First-principles data

## As₂CsF₈Rb (C2)
r²SCAN results
static dielectric constant κ: 5.8

## Cd₂MgSTe₂ (I-4m2)
PET-OMAD-S+D3(BJ) (machine-learned potential) results
lowest zone-center optical phonon frequency (negative if imaginary): 29.24 cm^-1
direction-averaged lattice contribution to the thermal conductivity at 300 K: 3.287 W/m·K
in-plane (⊥ c) lattice thermal conductivity at 300 K: 3.698 W/m·K
lattice thermal conductivity (κ_xx + κ_yy + κ_zz)/3 at 300 K with one isotope per element: 3.345 W/m·K

## GaAl2B2P5 (R3m)
r²SCAN results
volume: 16.9 Å³ per atom

## FScSe (Cmcm)
PET-MAD-S 1.6 (machine-learned potential) results
direction-averaged lattice contribution to the thermal conductivity at 300 K: 4.590 W/m·K
lattice thermal conductivity (κ_xx + κ_yy + κ_zz)/3 at 300 K with one isotope per element: 4.640 W/m·K

## Zr2MnFeRu4 (I4/mmm)
PET-OMat-S (machine-learned potential) results
shear modulus (VRH average): 85.02 GPa
Young's modulus E in the Hill approximation: 222.2 GPa
single-crystal elastic constant C11: 299.5 GPa
single-crystal elastic constant C12: 143.5 GPa
single-crystal elastic constant C13: 140.1 GPa
single-crystal elastic constant C33: 279.6 GPa

## Ag-In compound AgIn (Cmcm)
r²SCAN+D3(BJ)-ATM results
DOS near E_F (about ±0.2 eV): 0.308 states/eV per atom

## Ga₂Li₂SSe₃ (C2)
r²SCAN results
harmonic average of the effective mass of holes over crystal directions: 0.528 mₑ
shear modulus (VRH average): 20.73 GPa
Young's modulus E in the Hill approximation: 53.37 GPa
isotropic Poisson ratio (VRH): 0.287
polycrystalline longitudinal elastic wave velocity v_l: 4.216 km/s

## Cu2TiCl6 (R3)
LDA results
remark: doubtful
conduction-band effective mass: 3.29 mₑ

## AsGa₃PSb (Cm)
PET-OMAD-S (machine-learned potential) results
shear modulus (VRH average): 37.57 GPa
Young's modulus E in the Hill approximation: 93.62 GPa
isotropic Poisson ratio (VRH): 0.246
estimated Vickers hardness (empirical correlation): 5.673 GPa
polycrystalline longitudinal elastic wave velocity v_l: 4.654 km/s
S-wave velocity of the polycrystalline material: 2.701 km/s

## Al3Pb (Pm-3m)
r²SCAN+rVV10 results
remark: doubtful: the cell and its end members may not have kept one structure
ΔH_mix from the Fm-3m end members Pb and Al: 374.8 meV atom⁻¹

## SrAuCuSi2 (I-4m2), +0.8% uniaxial strain along [001]
HSE06 results
volume: 18.7 Å³ per atom

## W2MoS3Se3 (Cm)
HSE06+D3(BJ) results
calculated minimum direct energy gap: 2.083 eV
harmonic average of the effective mass of holes over crystal directions: 0.705 mₑ

## V-Co-Ga compound VCo₃Ga₄ (P4/mmm)
GGA-PBEsol results
E_f: -0.29 eV/atom

## As₆BGa₃In₂ (Pmm2)
r²SCAN results
volume: 22.9 Å³ per atom

## cadmium silver indium sulfide Cd₂AgInS₄ (Cm)
r²SCAN results
remark: without LO-TO splitting
top zone-centre optical mode: 324 cm^-1

## Au₂CdGeS₃Te (Cm)
vdW-DF-C09 results
DOS near E_F (about ±0.4 eV): 0.080 states/eV per atom

## GeLi₂N₂ (I4/mmm)
GGA-PBEsol results
mean long-wavelength refractive index: 2.086
refractive index difference n_e − n_o: 0.479

## Pb₅Se₄Te (R-3m), (0001) in-plane biaxial strain of -2%
r²SCAN results
lowest zone-center optical phonon frequency (negative if imaginary): 17.56 cm^-1

## Co-Rh-Zn compound CoRh₂Zn (Cmmm), keeping the IrRh₂Zn lattice
r²SCAN results
remark: doubtful
lowest zone-center optical phonon frequency (negative if imaginary): 52.93 cm^-1

## ZrSe2 (R3m)
rVV10 results
DOS near E_F (about ±0.2 eV): 0.601 states/eV per atom
average v_F: 1.421 10⁵ m/s

## Br₆K₂Te (I4/m)
HSE06 results
calculated minimum direct energy gap: 3.131 eV

## FrCuS (Cmcm)
r²SCAN results
E_f: -0.88 eV/atom

## Au-Zn-Cu compound Au₆ZnCu₂ (P-1)
GGA-PBEsol results
DOS near E_F (about ±0.4 eV): 0.293 states/eV per atom
maximum zone-centre phonon frequency ω_max of the modelled cell: 193.0 cm^-1

## Ti-Nb-W-Al compound TiNb₃W₂Al₂ (I4mm)
PET-OMAD-S (machine-learned potential) results
S-wave velocity of the polycrystalline material: 2.746 km/s
θ_D from elastic constants: 360.3 K

## barium magnesium oxide BaMg₃O₄ (Cmmm)
r²SCAN+rVV10 results
conduction-band effective mass: 0.32 mₑ

## cesium indium scandium sulfide Cs₂InScS₄ (P-3m1)
LDA results
shear modulus (VRH average): 28.53 GPa
Young's modulus E in the Hill approximation: 72.91 GPa
single-crystal elastic constant C11: 88.60 GPa
single-crystal elastic constant C12: 36.63 GPa
single-crystal elastic constant C13: 33.50 GPa

## Pb3Bi2Se6 (R-3m)
r²SCAN+rVV10 results
lowest zone-center optical phonon frequency (negative if imaginary): 21.58 cm^-1

## potassium sodium lanthanum iodide KNa₂LaI₆ (R3), (0001) in-plane biaxial strain of +1%
PBE0 results
calculated energy band gap: 5.26 eV

## Ni-Au-Al compound Ni₂AuAl (P4/mmm), keeping the Ni₂AuGa lattice
GGA-PBEsol results
remark: doubtful: the average over energy may be far from the value at the Fermi level itself, and can even change the other way
DOS near E_F (about ±0.2 eV): 0.360 states/eV per atom

## Cd₃S₂Se (Imm2)
HISS results
calculated minimum direct energy gap: 2.271 eV

## Y2TiIn2 (Immm)
SevenNet-l3i5 (machine-learned potential) results
E_f: -0.28 eV/atom

## Li-Ti-Ir-Sn compound LiTiIrSn (F-43m)
PET-OMAD-S (machine-learned potential) results
remark: without LO-TO splitting
top zone-centre optical mode: 390 cm^-1